Simulation summary

[hybrid DFT (HSE06)] ScSbTe₃ (P2/m): calculated band gap = 0.55 eV
[SevenNet-l3i5+D3(BJ) (machine-learned potential)] cuprite (Cu₂O): energy of formation = -0.33 eV/atom; vs observed: formation enthalpy -0.5825 eV/atom (cuprite, 298 K)
[PBE+D3(BJ)] ordered W₀.₇₅Mo₀.₂₅S₂ (P6̄m2), neutral interstitial Cu atom, 48-atom cell: largest shift of a host atom = 0.235 Å
[DFT (PBEsol)] Na₂LiS₃ (Amm2): mean distance from Li to its 6 nearest neighbours = 2.773 Å
[DFT-LDA] (111) FeCo₃ surface (Pm3̄m), 6.0 Å film (remark: doubtful: it includes the strain energy of another functional's geometry): surface energy = 2.71 J/m2
[DFT (PBEsol)] CoNiAl₂, slab model of the (110) surface, about 8 Å thick: lattice constant a = 3.998 Å, lattice constant b = 5.755 Å, mean distance to the nearest neighbour = 2.417 Å, height between the outermost atoms = 6.204 Å
[DFT (PBE)] K8SnPbI12 (P2/m) (remark: doubtful: it includes the strain energy of another functional's geometry): energy of formation = -1.33 eV/atom
[PBE+D3(BJ)] ordered HfTe₁.₅Se₀.₅ (P3m1) (remark: doubtful: the cell and its end members may not have kept one structure): energy of mixing from HfSe2 and HfTe2 in the P-3m1 structure = 6.827 meV/atom
[DFT (PBEsol)] GaAlNP (Pmm2), Si dopant on a N site, 25% Si (remark: doubtful: the average over energy may be far from the value at the Fermi level itself, and can even change the other way): density of states within about 0.4 eV of the Fermi level = 0.173 states/eV per atom
[DFT (r2SCAN)] NbWSi₄ (C2/m), Ga dopant on a Si site (next to 2 Nb, 5 Si and 3 W), 4.17% Ga: density of states within about 0.4 eV of the Fermi level = 0.264 states/eV per atom
[rev-vdW-DF2] Ge4SSeTe2 (Pm), sheet, 2 layers: mean distance to the nearest neighbour = 2.608 Å, height between the outermost atoms = 20.27 Å, mean spacing of the layers = 11.56 Å
[rSCAN] wurtzite GaAs (P63mc): calculated band gap = 0.82 eV; vs observed: GaAs (phase not stated): band gap 1.42 eV (crystalline material)
[DFT-LDA] (010) ordered Zr₀.₅Ti₀.₅Si surface (P2₁/m), 3.7 Å film: work function = 4.26 eV
[rSCAN] Cr₂MoB₁₂ (Immm): density of states within about 0.4 eV of the Fermi level = 0.119 states/eV per atom
[hybrid DFT (HSE06)] NaLiNb₂O₆ (R3) (remark: doubtful: it includes the strain energy of another functional's geometry): energy of mixing from LiNbO3 and NaNbO3 in the R3c structure = 16.17 meV/atom
[PBE+D3(BJ)] Al₄Te₂SeS (P3m1), Sn dopant on an Al site (site 2 of 4), 1 in 16: substitution energy = 1.25 eV
[DFT (PBEsol)] Ca4Hf3ZrS12 (Pm), neutral S vacancy (site 10 of 12), 40-atom cell: largest shift of a host atom = 0.429 Å
[PBE+rVV10L] monoclinic GaTe (C2/m), sheet, 2 layers: ionization energy = 4.92 eV; vs observed: GaTe (C2/m): ionisation energy 4.95 eV
[DFT (PBE)] (001) trirutile Li₂TiF₆ surface, 9.1 Å film: surface energy = 0.20 J/m2
[MACE-MPA-0 (machine-learned potential)] Hf₄C₃N (P4/mmm), Cl dopant on a N site, under +1.6% of biaxial strain in the (001) plane, 1 in 4: substitution energy = 3.32 eV
[DFT (PBE)] Pt3NiS4 (Pmmm), (110) surface, 14.9 Å film: mean distance to the nearest neighbour = 2.253 Å, distance between the film's outermost nuclei = 13.47 Å, shortest distance between two atoms = 2.105 Å
[DFT (PBEsol)] In₂GaN₃ (P6₃mc), O dopant on a N site (next to 1 Ga and 3 In), 1 in 18: calculated gap between filled and empty levels = 0.000 eV
[HSE06@PBE] Zr₂HfGeO₈ (I4̄), N dopant on an O site (3-fold site), 1 in 16 (remark: doubtful): calculated widest gap near the Fermi level = 2.765 eV
[MACE-MPA-0 (machine-learned potential)] TaMo (Cmmm), (010) surface, 9.3 Å film: surface energy = 2.70 J/m2